Calculated properties

Task: estimate the revTPSS result for Zn$_{2}$Ga$_{2}$C$_{3}$ in R3m.
Answer: computed energy band gap 0.0 eV

Q: What does PBEsol give for a sheet of TiSeTe (remark: doubtful: the smearing may have much effect on the result)?
A: The mean in-plane stiffness (2D Young's modulus) is 19.01 N/m.

Task: estimate the PBE result for ScGaAlN3 in P3m1 (+1.8% shear strain between [1-100] and [11-20]) (remark: doubtful).
Answer: m$_{e}$* 0.47 m0

Task: estimate the PBE result for In$_{4}$N$_{3}$As in Pmm2 (P = 20 GPa).
Answer: DOS within ~0.2 eV of E$_{F}$ 0.098 states/eV per atom